Calculated properties

Task: estimate the DFT-r2SCAN result for Sc3Ni2Os4 (Cmcm).
Answer: ρ 11.99 g/cc, E_compound − E_competing phases 20 meV atom⁻¹, cohesive energy 6.41 eV/atom and N(EF) 0.71 per eV per atom

Task: estimate the DFT-r2SCAN result for ordered Zr0.875Ti0.125N (Fm-3m).
Answer: ρ 7.04 g/cc, E_compound − E_competing phases 39 meV atom⁻¹, cohesive energy 7.08 eV/atom and N(EF) 0.33 per eV per atom

Task: estimate the DFT-r2SCAN result for Mg2Ge3O8 (P63mc).
Answer: ρ 4.91 g/cc, E_compound − E_competing phases 55 meV atom⁻¹ and cohesive energy 5.08 eV/atom

Q: What does r²SCAN+rVV10 give for scandium pyrosilicate (P21/c)?
A: The ρ is 3.46 g/cc and the cohesive energy is 6.86 eV/atom.
Experiment gives Sc2Si2O7 (C2/m) a density of 3.39 g/cm³.

Q: What does r²SCAN+rVV10 give for SrBeI4 (I41/amd)?
A: The ρ is 4.28 g/cc, the E_compound − E_competing phases is 52 meV atom⁻¹ and the cohesive energy is 3.17 eV/atom.

Q: What does DFT-r2SCAN give for Y4Cu2Cd3 (P2/m)?
A: The ρ is 6.48 g/cc, the E_compound − E_competing phases is 31 meV atom⁻¹, the cohesive energy is 3.38 eV/atom and the N(EF) is 0.72 per eV per atom.

Q: What does DFT-r2SCAN give for CsHf4Zr6As8Te4 (P2/m)?
A: The ρ is 7.17 g/cc, the E_compound − E_competing phases is 34 meV atom⁻¹, the cohesive energy is 5.22 eV/atom and the N(EF) is 0.36 per eV per atom.

Task: estimate the DFT-r2SCAN result for ordered NiGe0.25Si0.75 (Pm).
Answer: ρ 6.64 g/cc, E_compound − E_competing phases 23 meV atom⁻¹, cohesive energy 4.97 eV/atom and N(EF) 0.26 per eV per atom

Q: What does DFT-r2SCAN give for Bi3SbAs2 (P3m1)?
A: The ρ is 8.14 g/cc, the E_compound − E_competing phases is 20 meV atom⁻¹, the cohesive energy is 2.52 eV/atom and the N(EF) is 0.031 per eV per atom.

Task: estimate the DFT-r2SCAN result for Lu2ZrN3 (P-3m1).
Answer: ρ 10.48 g/cc, E_compound − E_competing phases 1 meV atom⁻¹, cohesive energy 6.83 eV/atom and N(EF) 0.16 per eV per atom

Q: What does r²SCAN+rVV10 give for NaHg (Pm-3m)?
A: The ρ is 7.73 g/cc, the E_compound − E_competing phases is 15 meV atom⁻¹, the cohesive energy is 1.17 eV/atom and the N(EF) is 0.41 per eV per atom.

Task: estimate the DFT-r2SCAN result for K8LiTe (P3m1).
Answer: ρ 1.17 g/cc, E_compound − E_competing phases 32 meV atom⁻¹, cohesive energy 1.41 eV/atom and N(EF) 0.56 per eV per atom

Task: estimate the DFT-r2SCAN result for Ba2HgSbO6 (Fm-3m).
Answer: ρ 7.72 g/cc, E_compound − E_competing phases 74 meV atom⁻¹, cohesive energy 4.30 eV/atom and N(EF) 0.28 per eV per atom

Q: What does r²SCAN+D4 give for 2H-MoTe2 (P63/mmc)?
A: The ρ is 7.51 g/cc and the E_compound − E_competing phases is -79 meV atom⁻¹.
Experiment gives it a density of 7.7 g/cm³ (hexagonal, 298 K).

Q: What does DFT-r2SCAN give for delta-MoN (P63mc)?
A: The ρ is 9.09 g/cc, the E_compound − E_competing phases is 32 meV atom⁻¹, the cohesive energy is 5.71 eV/atom and the N(EF) is 0.34 per eV per atom.
Experiment gives MoN (phase not stated) a density of 9180 kg/m³.

Task: estimate the rev-vdW-DF2 result for In2Ta4MoSe10 (P-3m1).
Answer: ρ 8.18 g/cc, E_compound − E_competing phases 70 meV atom⁻¹ and N(EF) 0.76 per eV per atom

Task: estimate the r²SCAN+rVV10 result for HgMoTe2 (P-6m2).
Answer: ρ 8.53 g/cc, E_compound − E_competing phases 26 meV atom⁻¹ and cohesive energy 3.11 eV/atom

Task: estimate the DFT-r2SCAN result for CsAu3In6 (R-3m).
Answer: ρ 8.12 g/cc, E_compound − E_competing phases 27 meV atom⁻¹, cohesive energy 2.83 eV/atom and N(EF) 0.30 per eV per atom

Q: What does DFT-r2SCAN give for silicon(IV) oxide (I-42d)?
A: The ρ is 2.99 g/cc, the E_compound − E_competing phases is 94 meV atom⁻¹ and the cohesive energy is 6.38 eV/atom.
Measurements on SiO2 (hexagonal) find a density of 2650 kg/m³ (298 K). Measurements on SiO2 (phase not stated) find a cohesive energy of 424 kcal/mol.

Q: What does DFT-r2SCAN give for Ir3In3Ge4 (Im-3m)?
A: The ρ is 10.91 g/cc, the E_compound − E_competing phases is -57 meV atom⁻¹, the cohesive energy is 4.73 eV/atom and the N(EF) is 0.31 per eV per atom.

Q: What does DFT-r2SCAN give for HfNb5Mo6 (P-3m1)?
A: The ρ is 9.98 g/cc, the cohesive energy is 6.11 eV/atom and the N(EF) is 0.719 per eV per atom.

Q: What does DFT-r2SCAN give for KNa2Pb3Mg3In3Se12 (Imma) (no spin)?
A: The ρ is 5.77 g/cc and the cohesive energy is 3.25 eV/atom.

Task: estimate the r²SCAN+D4 result for ScSbTe3 (R-3).
Answer: ρ 5.58 g/cc and E_compound − E_competing phases 101 meV atom⁻¹

Q: What does DFT-r2SCAN give for Sc3Mg7N2 (R-3m)?
A: The ρ is 2.42 g/cc, the E_compound − E_competing phases is 9 meV atom⁻¹, the cohesive energy is 3.53 eV/atom and the N(EF) is 0.33 per eV per atom.

Q: What does DFT-r2SCAN give for YIrS3 (Pnma)?
A: The ρ is 6.77 g/cc and the cohesive energy is 5.36 eV/atom.

Q: What does DFT-r2SCAN give for tungsten hemiboride (I4/m) (no spin)?
A: The ρ is 17.08 g/cc, the cohesive energy is 7.64 eV/atom and the N(EF) is 0.524 per eV per atom.
Experimentally, W2B (I4/mcm) has a density of 17.13 g/cm³ (X-ray density).

Task: estimate the r²SCAN+rVV10 result for Sb2S5 (P21212).
Answer: ρ 3.40 g/cc, E_compound − E_competing phases 68 meV atom⁻¹ and cohesive energy 3.16 eV/atom
Experimentally, Sb2S5 (amorphous) has a density of 4.12 g/cm³.

Task: estimate the DFT-r2SCAN result for ZnGaAlS4 (I-4).
Answer: ρ 3.29 g/cc, E_compound − E_competing phases 3 meV atom⁻¹ and cohesive energy 3.86 eV/atom

Q: What does DFT-r2SCAN give for La2(SO4)(SeO3)2 (C2/c)?
A: The ρ is 4.81 g/cc, the E_compound − E_competing phases is 16 meV atom⁻¹ and the cohesive energy is 5.11 eV/atom.

Task: estimate the DFT-r2SCAN result for Zn2Pt2SnO8 (P-1) (no spin).
Answer: ρ 8.16 g/cc and cohesive energy 4.28 eV/atom

Q: What does r²SCAN+U give for MoO(OH) (R3m)?
A: The ρ is 5.10 g/cc and the E_compound − E_competing phases is 37 meV atom⁻¹.

Q: What does DFT-r2SCAN give for HoScS3 (Pnma)?
A: The ρ is 4.82 g/cc and the E_compound − E_competing phases is 9 meV atom⁻¹.